Computed values

At the r2SCAN meta-GGA level, beta-magnesium silicide(110) surface shows a surface energy γ of 0.9 J/m^2.